Simulation summary

| Formula | Symmetry | Functional | Minimum optical phonon frequency ω_min at the Γ point (imaginary modes negative) [cm^-1] |
|---|---|---|---|
| HfZr4O10 | R-3m | MACE-MPA-0 (machine-learned potential) | 71.25 |
| TiSiO4 | Cmmm | r2SCAN+D3(BJ) | 130.8 |